PBEsol run on RuNi₂Ga₃ (space group P4/mmm) finished: formation energy = -0.39 eV per atom
HSE06 run on Nb₇Rh₆ (space group R3̄m) (remark: doubtful: it includes the strain energy of another functional's geometry) finished: formation energy = -0.50 eV per atom
PBEsol run on Co₃NiCu₃ (space group R3m) finished: formation energy = 0.09 eV per atom
N12 run on CaCuPd₃Zn₂ (space group Fmm2) finished: formation energy = -0.43 eV per atom